Computed values

[r²SCAN + spin-orbit coupling] Rh4MnSc3 (R-3m, rhombohedral): spin contribution to the magnetization = 0.42 T
[r²SCAN+rVV10] Sn3Cs2Se7 (C2/c, monoclinic): average volume per atom = 45 A^3/atom
[DFT-r2SCAN] La4ZnN2 (Cmcm): La 5d PDOS per atom integrated over occupied states = 1.9, occupied La 5d band center relative to the Fermi level = -1.71 eV, La 4f PDOS per atom integrated over occupied states = 0.2, occupied La 4f band center relative to the Fermi level = -1.83 eV, Zn 3d PDOS per atom integrated over occupied states = 9.9, occupied Zn 3d band center relative to the Fermi level = -7.07 eV
[r²SCAN+rVV10] U2AgTl2S6 (C2/m, monoclinic): average atomic basin volume of thallium from Bader analysis = 30.8 Å³, average atomic basin volume of silver from Bader analysis = 20.3 Å³, average atomic basin volume of uranium from Bader analysis = 18.8 Å³, average atomic basin volume of sulfur from Bader analysis = 28.9 Å³